r2SCAN+rVV10 gives InBi (Fm-3m) a L* (CIELAB colour) of 93, an a* coordinate in CIELAB color space of -1, a b* of 1 and a chroma (C*_ab) of 1.